Calculated properties

When Pnma La2TiO5(001) on F-43m AlSb(110) is calculated with r2SCAN+rVV10 with HSE06 band edges, the hole barrier from the film into the substrate is -2.54 eV and the electron barrier from the substrate into the film is 1.00 eV.
When the tetragonal CuAlTe2 (110)/cubic CuI (110) interface is calculated with r2SCAN+rVV10 with dielectric-dependent hybrid r2SCAN band edges (remark: not checked against measurements), the hole barrier from the film into the substrate is 0.60 eV and the electron barrier from the substrate into the film is -0.11 eV.